Crystal & Case & Functional & Remark & 0 K thermochemical threshold energy [eV] \\
\hline
F⁻ + Sc channel in DEA to gaseous ScF & - & ωB97M-V//ωB97X-D3(BJ) & not checked against measurements; spin-contaminated & 2.77 \\
gas-phase DEA channel C3F3 + e⁻ → CF2C + CF⁻ & parent molecule: trifluoropropargyl radical & ωB97M-V//ωB97X-D3(BJ) & not checked against measurements & 4.73 \\
gas-phase dissociative ionization e⁻ + Si(vinyl)Cl → SiCl⁺ + C2H3 + 2 e⁻ & - & CCSD(T)//ωB97X-D3(BJ) & not checked against measurements & 10.89 \\
the gas-phase dissociative ionization e⁻ + Hf(vinyl)Cl3 → HfCl3⁺ + C2H3 + 2 e⁻ & - & r²SCAN-D4//ωB97X-D3(BJ) & not checked against measurements & 11.31 \\
gas-phase dissociative electron attachment e⁻ + MoO2Cl(OEt) → MoOCl(OEt)⁻ + O & - & CCSD(T)//ωB97X-D3(BJ) & not checked against measurements; some of this molecule's thresholds have a large triples correction & 4.86 \\
gas-phase dissociative electron attachment e⁻ + Zr(MeCp)(OMe) → Zr(MeCp)⁻ + OCH3 & - & r²SCAN-D4//ωB97X-D3(BJ) & not checked against measurements & 4.33 \\
gas-phase dissociative electron attachment e⁻ + Cu(NHMe) → Cu + NHMe⁻ & - & CCSD(T)//ωB97X-D3(BJ) & not checked against measurements & 1.88 \\
gas-phase dissociative electron attachment e⁻ + SiMe2I2 → SiMeI2⁻ + CH3 & - & ωB97M-V//ωB97X-D3(BJ) & not checked against measurements & 1.14 \\